Computed values

With DFT (r2SCAN), we obtain for Au5Zn2Al3 in P-1 a ⟨q_Bader⟩(Au) of -1.28 e, a ⟨q_Bader⟩(Zn) of 0.43 e and a ⟨q_Bader⟩(Al) of 1.84 e.